We ran rev-vdW-DF2 on Cu(CH3N(CH2)CH2CH(CH3)O)(dmap) adsorbed on Al/Cu-terminated θ-CuAl2(101) (dmap: 1-dimethylamino-2-propoxide) (remark: the surface itself rearranges; some starts fell apart, so it may be short-lived) and found that its shortest bond from adsorbate Cu to surface Cu is 2.39 Å, its shortest bond from adsorbate Cu to surface Al is 2.58 Å, its shortest bond from adsorbate C to surface Al is 2.02 Å, its shortest bond from adsorbate O to surface Al is 1.78 Å, its shortest bond from adsorbate O to surface Cu is 2.15 Å and its longest Cu-N bond length within the adsorbate is 2.27 Å.
We ran rev-vdW-DF2 on CuI on the (001) face of Al/Cu-terminated η2-CuAl in the b < c < a setting and found that its shortest bond from adsorbate Cu to surface Cu is 2.46 Å, its shortest bond from adsorbate Cu to surface Al is 2.48 Å, its shortest bond from adsorbate I to surface Al is 2.79 Å and its Cu-I bond length within the adsorbate is 2.51 Å.